KZn(BH4)3 (space group R3, No. 146) | r2SCAN | nearest neighbours (B–H): 1.20 Å | nearest neighbours (Zn–H): 1.83 Å | nearest neighbours (K–H): 2.74 Å
CuGaTeSe (space group No. 24) | r2SCAN+rVV10 | highest phonon frequency: 241 cm-1 | highest longitudinal phonon frequency at gamma: 240 cm-1 | mean phonon frequency: 144 cm-1 | Debye temperature of the mean phonon frequency: 276 K | widest phonon gap: 18 cm-1 | zero point energy: 26.7 meV/atom
Bi5CuS8 (space group C2) | r2SCAN | nearest neighbours (Cu–S): 2.33 Å | nearest neighbours (Bi–S): 2.58 Å
Zr<sub>9</sub>O<sub>2</sub>N<sub>4</sub> (space group No. 165) | r2SCAN | electron phonon coupling lambda: 0.42 | three lowest branches share of lambda: 5 % | superconducting temperature: 0.71 K | superconducting temperature anisotropic: 0.69 K | superconducting temperature by McMillan's formula: 0.82 K | superconducting temperature by Allen and Dynes formula: 0.83 K
KH7C3O3 (space group C2/m) | r2SCAN and r2SCAN+rVV10 | highest polar longitudinal frequency: 2956 cm-1
BaSr<sub>2</sub>MgSi<sub>2</sub>O<sub>8</sub> (space group No. 164), CB electrons | r2SCAN+SOC | Seebeck coefficient at 600 K (doping 1e+18 per cm³): -475 μV/K | Seebeck coefficient at 600 K (doping 1e+19 per cm³): -280 μV/K | Seebeck coefficient at 600 K (doping 1e+20 per cm³): -113 μV/K
CsPrS<sub>2</sub> (space group No. 166), at 300 K | r2SCAN+rVV10 | lattice thermal conductivity within one 100 nm grain (a): 2.9 W/(m K) | lattice thermal conductivity within one 100 nm grain (b): 2.9 W/(m K) | lattice thermal conductivity within one 100 nm grain (c): 1.6 W/(m K)
Cd<sub>2</sub>Zn<sub>2</sub>TeSe<sub>3</sub> (space group No. 5) | r2SCAN+rVV10 (remark: without LO-TO splitting) | highest zone-center phonon: 214 cm⁻¹